DFT results

Cu6MgSi2 in P4/mmm by r²SCAN → unscreened plasma energy of free electrons 6.38 eV, least unscreened plasma energy over polarisations 5.24 eV, lowest plasmon 15.44 eV, plasmonic quality −ε1/ε2 at 633 nm 0.78, sunlight absorbed by an opaque piece 33 %, daylight through a 10 nm film 32 %